Calculated properties

Compound  Case  Theory  Remark  ET,vert(-1→-2) − EV(GaN) [eV]  Relaxation energy after the vertical transition from charge -1 to -2 [eV]  ET,vert(-2→-1) − EV(GaN) [eV]  Relaxation energy after the vertical transition from charge -2 to -1 [eV]  1D configuration coordinate offset ΔQ, charge states -1/-2 [amu^½ Å]
vacancy on the Ga site near the interface of Al2SiO5 and GaN (0001)  4.1 Å into the GaN from interface 2 (N-face (000-1) GaN against Al2SiO5), site bonded to 4 N  HSE06  one site in one model; this method missed its lab check  2.61  0.70  1.33  0.59  2.0